r2SCAN+rVV10 run on Hg2SeS3O14 (No. 7), (010)-oriented surface finished: semilocal ionisation energy = 8.83 eV, semilocal electron affinity = 6.06 eV
r2SCAN meta-GGA run on Pt2ZrIn (Fm-3m) finished: volume = 18.1 Å³ per atom
r2SCAN+rVV10 run on Th2AuSi3 (No. 44) finished: density = 9.74 g/cm³, cohesive energy = 6.00 eV/atom, states at Fermi level = 0.32 per eV per atom
r2SCAN meta-GGA run on rubidium zirconate (No. 63) finished: mean surface energy of the equilibrium shape = 0.20 J/m², share of the equilibrium shape on its main form of face = 57 %, flatness of the equilibrium shape = 2.74, elongation of the equilibrium shape = 1.14, sphericity of the equilibrium shape = 0.72, formation energy of a 5 nm particle = -2.508 eV per atom
Our DFT code (PBEsol) run on SiC: 4H-SiC with 2 C added and 1 Si removed, structure bf0540 finished: energy from the start = -0.83 eV
Our DFT code (PBE) run on Cu Σ5(210) GB + N + Zr finished: work of separation = 2.03 J/m², segregation energy = -1.87 eV per solute, boundary expansion = 1.23 Å
r2SCAN meta-GGA run on PrCo2Ga7 (No. 139) finished: energy of formation = -0.27 eV per atom
r2SCAN+rVV10 run on half-Heusler ZrIrAs finished: density = 10.45 g/cm³, energy above competing phases = -18 meV/atom, cohesive energy = 6.59 eV/atom
VASP (RPBE) run on Pt3Cu/Ru(0001) under −1.7% strain at 250 °C finished: lowest exchange energy with the second layer = 0.81 eV, CO adsorption energy = -1.14 eV, M-CO stretch of atop CO = 480 cm⁻¹, C-O stretch of atop CO = 2075 cm⁻¹
r2SCAN meta-GGA run on Zn3S2F2 (No. 119) finished: density = 4.19 g/cm³, energy above competing phases = 37 meV/atom, cohesive energy = 3.36 eV/atom
PET-MAD, by classical dynamics run on Ba2AcNbO6 (No. 148), element: O, temperature: 1200, vacancies: 2 (remark: an upper limit) finished: log10 of O's tracer diffusion coefficient (or its upper limit) at 1200 K with 2% of its sites empty, in dynamics under a universal potential = -6.68 cm²/s, log10 of O's ionic conductivity (or its upper limit) at 1200 K with 2% of its sites empty, in dynamics under a universal potential = -1.68 S/cm
HSE06 defect energies with mass action run on WS2 doped to 10^20.43 cm⁻³ with niobium and grown at 1100 °C with the anion chemical potential a fraction 0.85 of the way from the anion-poor to the anion-rich limit (remark: an upper limit) finished: log10 of the compensating charge per cm³ = 12